First-principles data

At the r²SCAN level, Cs4 S1 Sn1 Te3 [R3m] (remark: doubtful: it includes the strain energy of another functional's geometry) shows a mixing energy relative to Cs4SnS4 and Cs4SnTe4 in the P-43m structure of 15.01 meV atom⁻¹.